Within r²SCAN, an extra Ti atom in amorphous HfSiO4 (charge 0, mean over cells' lowest sites) (remark: a learned potential made the glass) is found to have a QB(Ti) of 1.43 e and a total magnetization of 2 Bohr magnetons.